Relaxed structures from a DFT study of C on Si's site near the interface of nitrided SiO2 on 4H-SiC(11-20)

They can include metastable forms and reference structures, such as a clean host or a free molecule. Learned potentials proposed many of the starting structures, and made any amorphous part.

A periodic cell (C69H4N12O60Si106, charge +1, net moment 1 μB), relaxed in r2SCAN:
251
Lattice="10.6618 0 0 0 10.0772 0 0.2082 1.0451 27.3764" pbc="T T T"
Si 2.634 0.173 0.594
C 2.725 2.134 0.561
Si 0.95 2.884 0.631
Si 8.017 0.403 0.723
Si 9.951 5.389 0.677
Si 6.198 7.818 0.71
C 6.304 9.692 0.702
Si 6.269 2.856 0.779
Si 4.588 5.289 0.773
Si 0.934 7.845 0.77
N 7.854 2.153 0.91
N 0.876 4.646 0.854
N 6.212 4.609 0.9
N 4.625 7.04 0.91
N 10.009 7.139 0.904
N 1.005 9.608 0.853
C 0.042 2.131 2.133
C 8.935 4.671 2.125
C 3.618 9.662 2.129
Si 0.074 0.242 2.168
Si 5.376 0.266 2.197
C 5.348 2.15 2.246
Si 3.583 2.747 2.197
Si 8.913 2.78 2.172
C 3.583 4.645 2.22
Si 1.82 5.276 2.2
Si 7.165 5.288 2.196
C 1.873 7.157 2.223
C 7.204 7.175 2.16
Si 3.645 7.756 2.205
Si 8.979 7.802 2.181
C 8.962 9.703 2.159
Si 2.719 0.222 3.706
Si 8.069 0.251 3.731
C 2.695 2.121 3.728
Si 0.919 2.755 3.718
C 0.935 4.648 3.75
Si 9.822 5.286 3.722
Si 6.297 7.802 3.735
C 0.939 9.69 3.742
C 6.286 9.693 3.731
C 8.064 2.154 3.752
Si 6.272 2.77 3.759
C 6.285 4.664 3.763
Si 4.494 5.277 3.758
C 4.516 7.178 3.768
C 9.829 7.186 3.755
Si 0.956 7.797 3.752
Si 0.06 0.243 5.278
Si 5.394 0.241 5.268
C 0.051 2.136 5.278
C 5.382 2.137 5.292
Si 3.6 2.753 5.27
Si 8.94 2.764 5.284
C 3.604 4.643 5.292
C 8.939 4.654 5.277
Si 1.826 5.276 5.281
Si 7.165 5.286 5.288
C 1.84 7.173 5.292
C 7.174 7.18 5.292
Si 3.619 7.8 5.285
Si 8.948 7.803 5.286
C 3.614 9.689 5.266
C 8.945 9.691 5.28
C 2.716 2.135 6.823
C 8.049 2.139 6.831
Si 0.94 2.759 6.813
Si 6.272 2.764 6.819
C 0.942 4.647 6.827
C 6.275 4.655 6.834
Si 4.496 5.279 6.821
Si 9.831 5.282 6.812
C 4.503 7.175 6.831
C 9.833 7.176 6.832
Si 0.947 7.8 6.818
Si 6.279 7.802 6.825
C 0.946 9.688 6.83
C 6.278 9.689 6.816
Si 2.721 10.32 6.808
Si 8.056 10.322 6.813
Si 5.387 10.321 8.339
C 5.381 2.14 8.357
C 10.715 2.135 8.363
Si 3.603 2.759 8.361
Si 8.939 2.758 8.362
C 3.606 4.648 8.364
C 8.941 4.647 8.362
Si 1.828 5.278 8.356
Si 7.171 5.285 8.357
C 1.832 7.174 8.358
C 7.175 7.178 8.389
Si 3.607 7.804 8.35
Si 8.95 7.802 8.361
C 3.609 9.692 8.36
C 8.946 9.689 8.361
Si 10.722 10.319 8.367
C 2.711 2.136 9.919
C 8.044 2.135 9.913
Si 0.932 2.754 9.902
Si 6.267 2.762 9.883
C 0.941 4.645 9.904
C 6.276 4.661 9.9
Si 4.496 5.281 9.885
Si 9.827 5.273 9.893
C 4.511 7.175 9.883
C 9.825 7.168 9.913
Si 0.965 7.796 9.897
Si 6.261 7.811 9.905
C 0.949 9.683 9.926
C 6.278 9.69 9.881
Si 2.722 10.313 9.904
Si 8.059 10.316 9.891
C 10.709 2.128 11.449
C 5.369 2.165 11.412
C 8.93 4.646 11.448
C 3.623 4.669 11.437
Si 7.149 5.221 11.445
Si 1.837 5.271 11.43
C 1.892 7.178 11.417
Si 3.696 7.799 11.429
C 8.945 9.682 11.436
Si 5.38 10.345 11.379
Si 8.926 2.74 11.456
Si 3.584 2.768 11.459
Si 8.977 7.797 11.456
C 3.617 9.691 11.457
Si 10.73 10.305 11.476
C 7.095 7.217 11.553
C 6.383 7.33 12.862
C 6.291 9.942 12.921
C 8.029 2.127 13.034
Si 0.897 2.714 13.023
Si 6.247 2.727 12.977
C 0.944 4.624 12.986
C 6.266 4.596 13.002
Si 4.511 5.248 12.99
Si 9.857 5.273 12.962
C 4.849 7.178 12.973
C 9.929 7.162 12.966
Si 1.058 7.8 12.971
Si 2.726 10.333 13.017
Si 8.091 10.303 12.988
C 2.678 2.145 13.053
C 0.965 9.677 13.089
N 7.194 7.098 14.009
N 2.187 7.108 14.155
N 10.57 1.992 14.332
N 5.234 2.176 14.297
N 3.512 4.638 14.313
Si 8.868 7.82 14.34
N 8.99 9.565 14.321
Si 7.201 5.32 14.442
Si 1.907 5.403 14.403
Si 5.364 10.498 14.408
Si 8.988 2.753 14.542
Si 3.647 2.884 14.49
C 8.978 4.664 14.531
Si 3.772 7.811 14.455
C 3.703 9.672 14.468
Si 10.596 10.311 14.576
H 3.178 9.951 15.394
O 6.375 10.086 15.583
O 0.875 5.315 15.689
O 9.396 7.101 15.714
H 8.396 2.267 15.806
O 6.455 4.982 15.818
Si 9.914 5.533 15.907
O 4.303 7.313 15.895
O 3.132 2.536 16.005
O 0.421 9.863 16.084
O 4.158 4.686 17.129
Si 6.419 10.015 17.174
Si 5.738 5.055 17.256
Si 3.333 3.328 17.433
O 9.52 5.072 17.397
Si 4.67 7.598 17.449
O 5.159 9.122 17.636
O 7.801 9.346 17.596
O 6.41 1.423 17.75
Si 0.533 9.971 17.727
O 5.853 6.558 17.82
O 0.391 1.452 18.092
O 1.891 3.589 18.079
O 6.419 3.987 18.241
O 1.966 9.449 18.264
O 3.409 7.339 18.416
O 4.222 2.506 18.515
O 10.093 9.142 18.588
Si 5.834 2.558 18.718
Si 0.929 2.663 19.006
Si 9.854 5.024 18.986
Si 8.537 9.28 19.03
O 0.42 6.038 19.303
Si 2.746 8.501 19.332
O 10.294 3.531 19.416
O 7.883 8.021 19.797
O 8.599 5.491 19.901
O 8.273 10.59 19.952
O 3.962 9.273 20.055
O 6.311 2.318 20.221
O 1.789 2.154 20.267
O 1.783 7.896 20.48
Si 0.654 6.778 20.733
Si 8.423 6.862 20.775
Si 7.209 1.197 20.976
O 9.896 7.398 21.223
Si 4.561 9.766 21.471
O 6.146 10.138 21.454
Si 2.343 1.826 21.739
O 3.738 1.032 21.797
O 1.031 5.699 21.884
O 7.459 6.625 22.037
O 8.052 1.956 22.131
O 1.176 0.96 22.466
O 4.299 8.586 22.543
O 2.65 3.155 22.616
O 9.685 4.106 22.639
O 7.004 4.216 22.941
Si 8.327 3.275 23.044
Si 0.182 5.148 23.157
Si 6.836 5.792 23.298
O 5.301 6.305 23.559
Si 4.941 7.882 23.846
O 10.178 6.36 23.965
O 6.394 8.532 24.058
Si 1.024 10.838 24.065
Si 2.321 3.387 24.185
O 1.213 4.543 24.236
O 10.135 10.716 24.434
O 1.912 9.583 24.523
O 8.589 2.789 24.574
O 7.69 5.982 24.672
O 1.65 2.056 24.812
O 8.891 8.258 25.046
O 7.562 10.524 25.022
O 3.606 3.74 25.082
Si 9.1 6.658 25.11
O 4.012 8.22 25.141
Si 8.899 1.332 25.194
Si 7.436 8.934 25.198
Si 2.852 9.171 25.769
Si 4.046 3.994 26.611
O 9.541 6.124 26.577
O 6.914 8.396 26.627
O 3.394 10.491 26.615
O 9.178 1.318 26.782
O 5.598 3.475 26.83
H 0.41 3.617 26.777
O 4.114 5.622 26.843
O 1.889 8.368 26.798
H 5.973 11.082 27.187

A periodic cell (C69H4N12O60Si106, charge +1, net moment 1 μB), relaxed in r2SCAN:
251
Lattice="10.6618 0 0 0 10.0772 0 0.2082 1.0451 27.3764" pbc="T T T"
Si 2.638 0.171 0.59
C 2.728 2.131 0.562
Si 0.953 2.88 0.631
Si 8.022 0.401 0.719
Si 9.953 5.386 0.674
Si 6.202 7.816 0.707
C 6.308 9.69 0.702
Si 6.271 2.854 0.778
Si 4.591 5.287 0.773
Si 0.939 7.841 0.765
N 7.856 2.151 0.913
N 0.878 4.642 0.856
N 6.214 4.606 0.902
N 4.628 7.038 0.912
N 10.014 7.136 0.904
N 1.01 9.604 0.856
C 0.045 2.127 2.135
C 8.938 4.668 2.126
C 3.621 9.659 2.13
Si 0.078 0.239 2.167
Si 5.379 0.264 2.195
C 5.351 2.147 2.247
Si 3.584 2.744 2.197
Si 8.914 2.778 2.173
C 3.586 4.642 2.222
Si 1.821 5.273 2.2
Si 7.167 5.285 2.196
C 1.877 7.154 2.223
C 7.207 7.172 2.159
Si 3.648 7.753 2.205
Si 8.983 7.799 2.178
C 8.965 9.7 2.159
Si 2.723 0.218 3.706
Si 8.073 0.248 3.729
C 2.697 2.117 3.73
Si 0.919 2.752 3.72
Si 9.821 5.283 3.724
Si 6.301 7.798 3.734
C 0.942 9.685 3.745
C 6.289 9.69 3.731
C 8.067 2.15 3.753
Si 6.271 2.767 3.762
C 0.937 4.644 3.752
C 6.288 4.661 3.764
Si 4.494 5.274 3.761
C 4.519 7.174 3.771
C 9.832 7.182 3.755
Si 0.96 7.793 3.753
Si 0.064 0.239 5.282
Si 5.398 0.238 5.271
C 0.052 2.132 5.28
C 5.384 2.134 5.294
Si 3.598 2.75 5.276
Si 8.936 2.761 5.29
C 3.607 4.64 5.295
C 8.942 4.65 5.278
Si 1.824 5.272 5.287
Si 7.162 5.283 5.295
C 1.842 7.168 5.295
C 7.175 7.176 5.291
Si 3.624 7.796 5.291
Si 8.953 7.8 5.289
C 3.616 9.685 5.269
C 8.946 9.687 5.28
C 2.718 2.131 6.826
C 8.05 2.135 6.833
Si 0.935 2.756 6.823
Si 6.267 2.762 6.829
C 0.943 4.643 6.831
C 6.277 4.65 6.836
Si 4.492 5.276 6.832
Si 9.825 5.279 6.822
C 4.503 7.171 6.838
C 9.834 7.171 6.832
Si 0.952 7.796 6.827
Si 6.283 7.799 6.832
C 0.948 9.683 6.833
C 6.278 9.685 6.819
Si 2.725 10.316 6.816
Si 8.06 10.319 6.82
C 5.382 2.138 8.363
C 10.717 2.13 8.367
Si 3.599 2.758 8.375
Si 8.934 2.756 8.374
C 3.607 4.646 8.369
C 8.941 4.643 8.365
Si 1.823 5.276 8.37
Si 7.16 5.278 8.376
C 1.833 7.17 8.365
C 7.173 7.169 8.385
Si 3.613 7.8 8.372
Si 8.951 7.796 8.372
C 3.609 9.688 8.365
C 8.947 9.683 8.361
Si 0.064 10.315 8.379
Si 5.39 10.321 8.353
C 2.714 2.134 9.924
C 8.045 2.13 9.912
Si 0.929 2.753 9.918
Si 6.265 2.755 9.907
C 0.939 4.642 9.908
C 6.276 4.652 9.914
Si 4.495 5.28 9.905
Si 9.816 5.269 9.915
C 4.51 7.175 9.902
C 9.822 7.164 9.915
Si 0.96 7.792 9.914
Si 6.278 7.807 9.923
C 0.949 9.681 9.932
C 6.28 9.685 9.876
Si 2.728 10.314 9.92
Si 8.061 10.315 9.903
C 5.39 2.112 11.434
C 3.629 4.659 11.445
Si 1.839 5.264 11.444
C 1.879 7.171 11.425
C 8.95 9.685 11.435
Si 5.411 10.271 11.428
C 10.703 2.129 11.453
Si 8.91 2.739 11.473
Si 3.598 2.755 11.476
C 8.915 4.644 11.455
Si 7.131 5.298 11.472
Si 3.679 7.8 11.467
Si 8.948 7.802 11.463
C 3.614 9.689 11.461
Si 10.725 10.307 11.491
C 7.091 7.236 11.553
C 6.342 7.774 12.908
C 6.31 9.482 12.93
C 8.002 2.086 13.034
Si 0.891 2.72 13.03
Si 6.252 2.742 12.985
C 0.938 4.622 12.985
C 6.261 4.625 13.009
Si 4.52 5.304 13.001
Si 9.845 5.283 12.968
C 4.771 7.225 12.998
C 9.907 7.171 12.97
Si 1.028 7.79 12.986
Si 8.055 10.25 13
Si 2.719 10.329 13.025
C 2.672 2.138 13.052
C 0.959 9.676 13.09
N 7.211 7.209 14.074
N 5.243 2.077 14.243
N 2.134 7.091 14.179
N 10.559 2.007 14.331
N 3.521 4.62 14.307
N 9.006 9.582 14.333
Si 1.907 5.376 14.412
Si 7.194 5.435 14.41
Si 8.854 7.837 14.383
Si 5.381 10.371 14.361
Si 8.964 2.762 14.537
Si 3.673 2.854 14.476
C 8.96 4.678 14.525
Si 3.709 7.813 14.465
C 3.673 9.666 14.485
Si 10.593 10.327 14.577
H 3.182 10.001 15.409
O 6.389 10.066 15.569
O 0.88 5.253 15.697
O 9.458 7.104 15.726
H 8.383 2.273 15.804
O 6.449 5.038 15.784
Si 9.922 5.521 15.903
O 4.251 7.315 15.907
O 3.173 2.521 16.001
O 0.434 9.882 16.082
O 4.167 4.691 17.119
Si 5.747 5.075 17.226
Si 6.418 10.012 17.159
Si 3.355 3.327 17.422
O 9.526 5.064 17.399
Si 4.658 7.605 17.447
O 5.15 9.132 17.626
O 7.795 9.339 17.594
O 6.424 1.423 17.729
Si 0.536 9.975 17.722
O 5.847 6.572 17.815
O 0.387 1.452 18.103
O 1.91 3.576 18.067
O 6.442 3.997 18.196
O 1.967 9.454 18.264
O 3.416 7.346 18.442
O 4.247 2.518 18.513
O 10.095 9.138 18.578
Si 5.861 2.572 18.69
Si 0.944 2.664 19
Si 9.867 5.027 18.982
Si 8.541 9.277 19.021
O 0.428 6.048 19.304
Si 2.747 8.514 19.337
O 10.32 3.54 19.424
O 7.89 8.021 19.798
O 8.612 5.489 19.905
O 8.287 10.588 19.947
O 3.954 9.304 20.058
O 6.347 2.339 20.194
O 1.808 2.153 20.262
O 1.784 7.911 20.492
Si 0.66 6.786 20.733
Si 8.432 6.861 20.771
Si 7.223 1.21 20.957
O 9.901 7.398 21.231
O 6.152 10.16 21.444
Si 4.569 9.784 21.468
Si 2.351 1.832 21.736
O 3.749 1.045 21.824
O 1.042 5.708 21.888
O 7.466 6.625 22.035
O 8.063 1.961 22.124
O 1.181 0.966 22.464
O 4.314 8.596 22.537
O 2.645 3.166 22.614
O 9.691 4.114 22.644
O 7.009 4.216 22.944
Si 8.334 3.278 23.038
Si 0.191 5.155 23.156
Si 6.843 5.794 23.292
O 5.308 6.308 23.558
Si 4.95 7.887 23.836
O 10.188 6.365 23.97
O 6.404 8.535 24.058
Si 1.028 10.841 24.059
Si 2.32 3.39 24.182
O 1.215 4.548 24.243
O 10.142 10.715 24.436
O 1.914 9.585 24.523
O 8.594 2.789 24.571
O 7.694 5.985 24.671
O 1.654 2.057 24.813
O 7.568 10.524 25.033
O 3.607 3.739 25.083
Si 9.104 6.658 25.108
O 4.02 8.223 25.136
O 8.899 8.259 25.058
Si 8.905 1.334 25.19
Si 7.442 8.933 25.198
Si 2.858 9.17 25.761
Si 4.049 3.992 26.608
O 9.541 6.12 26.579
O 6.915 8.393 26.627
O 3.4 10.488 26.616
O 9.185 1.322 26.782
O 5.6 3.473 26.832
H 0.411 3.611 26.779
O 4.115 5.619 26.846
O 1.9 8.367 26.797
H 5.979 11.078 27.185

A periodic cell (C69H4N12O60Si106, charge +2), relaxed in r2SCAN:
251
Lattice="10.6618 0 0 0 10.0772 0 0.2082 1.0451 27.3764" pbc="T T T"
Si 2.634 0.167 0.59
C 2.724 2.125 0.563
Si 0.948 2.872 0.629
Si 8.02 0.394 0.718
Si 9.95 5.38 0.671
Si 6.196 7.811 0.705
C 6.304 9.683 0.704
Si 6.268 2.847 0.773
Si 4.588 5.279 0.771
Si 0.936 7.836 0.763
N 7.852 2.144 0.913
N 0.874 4.634 0.858
N 6.211 4.599 0.9
N 4.625 7.03 0.916
N 10.012 7.129 0.906
N 1.007 9.598 0.86
C 0.042 2.119 2.137
C 8.936 4.66 2.125
C 3.618 9.652 2.134
Si 0.074 0.232 2.168
Si 5.375 0.258 2.194
C 5.348 2.139 2.246
Si 3.581 2.736 2.196
Si 8.911 2.77 2.169
C 3.584 4.634 2.223
Si 1.819 5.264 2.199
Si 7.166 5.276 2.192
C 1.873 7.145 2.224
C 7.203 7.164 2.161
Si 3.643 7.747 2.203
Si 8.98 7.793 2.176
C 8.961 9.692 2.16
Si 2.719 0.21 3.707
Si 8.071 0.24 3.728
C 2.695 2.108 3.732
Si 0.918 2.742 3.718
Si 9.821 5.271 3.719
Si 6.293 7.793 3.726
C 0.939 9.676 3.747
C 6.286 9.681 3.735
C 8.064 2.14 3.753
Si 6.271 2.757 3.757
C 0.935 4.634 3.753
C 6.286 4.651 3.761
Si 4.494 5.264 3.758
C 4.516 7.165 3.774
C 9.829 7.172 3.754
Si 0.957 7.785 3.751
Si 0.061 0.229 5.281
Si 5.392 0.23 5.267
C 0.051 2.122 5.283
C 5.382 2.122 5.292
Si 3.599 2.739 5.273
Si 8.939 2.748 5.284
C 3.606 4.63 5.296
C 8.94 4.638 5.277
Si 1.826 5.26 5.283
Si 7.165 5.266 5.286
C 1.842 7.158 5.295
C 7.175 7.162 5.292
Si 3.617 7.789 5.287
Si 8.952 7.791 5.281
C 3.613 9.675 5.274
C 8.944 9.676 5.282
C 2.718 2.122 6.83
C 8.049 2.12 6.834
Si 0.941 2.744 6.816
Si 6.271 2.743 6.818
C 0.945 4.632 6.831
C 6.275 4.632 6.826
Si 4.497 5.262 6.824
Si 9.833 5.261 6.811
C 4.501 7.16 6.842
C 9.841 7.157 6.822
Si 0.954 7.787 6.82
Si 6.265 7.796 6.803
C 0.947 9.673 6.837
C 6.275 9.673 6.825
Si 2.721 10.308 6.814
Si 8.057 10.306 6.814
Si 8.964 7.784 8.348
Si 5.379 10.31 8.348
C 5.377 2.117 8.358
C 10.718 2.119 8.37
Si 3.604 2.748 8.366
Si 8.941 2.736 8.363
C 3.611 4.637 8.371
C 8.945 4.625 8.361
Si 7.17 5.24 8.351
Si 1.833 5.262 8.359
C 7.191 7.139 8.354
C 1.842 7.159 8.363
Si 3.613 7.793 8.369
C 3.606 9.679 8.374
C 8.945 9.667 8.365
Si 10.724 10.305 8.372
C 2.719 2.135 9.931
C 8.044 2.11 9.911
Si 0.937 2.742 9.909
Si 6.262 2.714 9.889
C 0.953 4.632 9.908
C 6.264 4.604 9.882
Si 9.838 5.24 9.892
Si 4.5 5.264 9.898
C 9.871 7.142 9.877
C 4.514 7.167 9.922
Si 0.995 7.794 9.904
Si 6.259 7.811 9.859
C 0.949 9.676 9.938
C 6.276 9.675 9.897
Si 2.723 10.318 9.915
Si 8.059 10.3 9.894
C 7.335 7.063 11.167
C 5.385 2.095 11.441
C 8.944 4.598 11.443
Si 7.174 5.206 11.389
Si 1.842 5.263 11.439
C 1.886 7.174 11.444
Si 9.021 7.809 11.415
C 8.935 9.679 11.446
Si 5.38 10.257 11.439
C 10.709 2.118 11.455
Si 8.922 2.704 11.46
Si 3.596 2.759 11.477
C 3.637 4.678 11.46
Si 3.676 7.823 11.475
C 3.597 9.696 11.475
Si 10.724 10.307 11.488
C 7.99 2.079 13.035
Si 0.884 2.727 13.025
Si 6.246 2.74 12.97
C 0.932 4.63 12.988
C 6.263 4.644 12.972
Si 4.516 5.322 13.018
Si 9.84 5.269 12.954
C 9.882 7.167 12.961
Si 1.016 7.804 12.986
C 6.266 9.474 13.011
Si 8.048 10.248 13.017
Si 2.697 10.35 13.028
C 2.664 2.154 13.06
C 4.755 7.277 13.083
C 0.945 9.685 13.098
C 6.128 7.952 13.328
N 7.143 7.292 14
N 2.086 7.112 14.21
N 10.55 2.027 14.336
N 5.234 2.127 14.259
N 3.507 4.648 14.316
N 9.004 9.607 14.35
Si 1.881 5.386 14.421
Si 7.174 5.403 14.385
Si 8.876 7.887 14.367
Si 5.33 10.447 14.424
Si 8.95 2.762 14.536
Si 3.647 2.885 14.487
C 8.934 4.697 14.514
Si 3.618 7.86 14.54
C 3.632 9.711 14.515
Si 10.6 10.351 14.592
H 3.122 10.067 15.421
O 6.362 10.078 15.588
O 0.841 5.273 15.695
O 9.391 7.116 15.708
H 8.368 2.293 15.809
O 6.395 5.139 15.753
Si 9.887 5.535 15.911
O 4.218 7.348 15.941
O 3.163 2.546 16.01
O 0.434 9.893 16.087
O 4.149 4.72 17.113
Si 5.723 5.109 17.224
Si 6.405 10.029 17.189
Si 3.342 3.354 17.439
O 9.489 5.095 17.401
Si 4.633 7.631 17.491
O 5.129 9.158 17.644
O 7.78 9.346 17.599
O 6.411 1.447 17.725
Si 0.528 9.993 17.738
O 5.832 6.598 17.824
O 0.379 1.473 18.095
O 1.894 3.598 18.07
O 6.448 4.013 18.142
O 1.957 9.466 18.271
O 4.249 2.557 18.52
O 3.393 7.358 18.472
O 10.08 9.152 18.574
Si 5.865 2.603 18.69
Si 0.927 2.684 19.006
Si 9.841 5.048 18.993
Si 8.529 9.291 19.033
O 0.404 6.068 19.306
O 10.295 3.556 19.41
Si 2.722 8.533 19.366
O 7.872 8.037 19.802
O 8.583 5.506 19.905
O 8.277 10.612 19.939
O 3.937 9.321 20.067
O 6.367 2.384 20.186
O 1.791 2.17 20.262
O 1.753 7.932 20.507
Si 0.636 6.798 20.746
Si 8.407 6.875 20.783
Si 7.22 1.238 20.959
O 9.877 7.411 21.235
O 6.139 10.191 21.424
Si 4.559 9.809 21.476
Si 2.336 1.849 21.74
O 3.741 1.073 21.815
O 1.022 5.713 21.887
O 7.441 6.636 22.039
O 8.059 1.975 22.129
O 1.175 0.968 22.459
O 4.311 8.62 22.54
O 2.623 3.184 22.613
O 9.683 4.119 22.649
O 6.999 4.225 22.949
Si 8.325 3.289 23.051
Si 0.18 5.162 23.164
Si 6.826 5.801 23.301
O 5.291 6.318 23.559
Si 4.942 7.897 23.837
O 10.174 6.375 23.967
O 6.399 8.541 24.055
Si 1.016 10.845 24.057
Si 2.306 3.399 24.185
O 1.206 4.562 24.251
O 10.127 10.721 24.425
O 1.901 9.591 24.523
O 8.583 2.796 24.581
O 7.682 5.995 24.675
O 1.638 2.064 24.809
O 7.556 10.53 25.039
O 3.599 3.737 25.082
Si 9.094 6.665 25.11
O 4.012 8.23 25.135
O 8.892 8.267 25.063
Si 8.896 1.337 25.192
Si 7.435 8.938 25.198
Si 2.848 9.173 25.758
Si 4.044 3.987 26.606
O 9.536 6.119 26.577
O 6.906 8.389 26.625
O 3.393 10.488 26.616
O 9.185 1.315 26.783
O 5.595 3.466 26.83
H 0.404 3.605 26.779
O 4.109 5.614 26.847
O 1.895 8.364 26.796
H 5.976 11.072 27.186
